Computed values

## KCuSc2Se4 (space group Cmcm)
a photodiode's simulation (drift-diffusion, with HSE06's gap and AMSET on r2SCAN's bands) results
saturation photocurrent density: 2587.3 A/cm²
QE at 470 nm: 98 %

## Y4PtAl (space group F-43m), (110) surface
DFT-r2SCAN results
E_surf: 1.25 J m⁻²

## CaBeSe2 (space group Fdd2)
DFT-r2SCAN results
shear modulus μ: 29 GPa
Young's modulus E: 73 GPa

## MgS4Zn3 (space group No. 121), temperature: 300
Boltzmann equation in r2SCAN+rVV10 results
direction-averaged lattice thermal conductivity κL at 300 K from dispersion-corrected r2SCAN: 19.7 W/m·K
κ_lat along the lowest-conductivity axis (T = 300 K, BTE, r²SCAN): 19.59 W/m·K
anisotropy factor κ_lat(max)/κ_lat(min) at T = 300 K from the BTE with the r2SCAN meta-GGA: 1.01
mean ratio of phonon line width to phonon frequency at 300 K (DFT-BTE, r2SCAN): 1.38 %
coherence fraction κC/(κP + κC) at 300 K from r2SCAN BTE calculations: 0.80 %

## Mn3Ni2O8 (space group No. 12)
r2SCAN+U results
mean atomic volume: 10.0 Å³ per atom

## HfZr3N4 (space group Pm-3m)
DFT-r2SCAN results
RMS Fermi velocity vF,rms: 10.61 10⁵ m/s
a-axis plasma energy ħω_p: 8.80 eV
b-axis plasma energy ħω_p: 8.80 eV
c-axis plasma frequency: 8.80 eV

## Cl4GaTl (space group No. 62)
DFT-r2SCAN results
calculated bandgap energy: 4.76 eV

## Ca5O6Sr (space group No. 12)
DFT-HSE06 results
calculated Eg (direct): 5.48 eV
density: 3.70 g/cm³
energy above the convex hull of competing phases: 18 meV atom⁻¹

## TbDy2Ru (space group Pnma)
DFT-r2SCAN results
remark: 4f moments left out
net magnetic moment μ: 0.00 Bohr magnetons per atom

## CuNi2Ti (space group No. 59)
DFT-r2SCAN results
phonon-limited resistivity at 300 K along the most conductive direction (r2SCAN, with any spin-orbit correction): 10.40 uOhm cm

## AsCd2Ge2P3 (space group No. 5)
DFT-r2SCAN results
LTC in the direction of easiest heat flow at 300 K from the phonon Boltzmann equation at the r2SCAN level: 11.27 W/m·K

## CuLuS2 (space group No. 156)
r2SCANh results
calculated Eg (direct): 3.05 eV
calculated Eg^SOC: 2.33 eV
density: 6.44 g/cm³
energy above the convex hull of competing phases: -17 meV atom⁻¹

## TlSn2Te3 (space group Immm)
r2SCAN+rVV10 results
incompressibility: 42 GPa

## Hg4Te5Zn (space group No. 160)
Boltzmann equation in r2SCAN+rVV10 results
mean ratio of phonon line width to phonon frequency at 300 K (DFT-BTE, r2SCAN): 9.24 %

## SrLaTa2O3N3 (space group P1)
DFT-r2SCAN results
density: 8.52 g/cm³
energy above the convex hull of competing phases: 44 meV atom⁻¹
cohesive energy of the solid: 6.85 eV per atom

## Ge3LaOs (space group No. 107), (103) surface plane
DFT-r2SCAN results
E_surf: 1.26 J m⁻²